Computed values

We ran r2SCAN with the coupling to phonons on ZrSi2-type hafnium digermanide and found that its r2SCAN Sommerfeld coefficient is 2.50 mJ/(mol K²).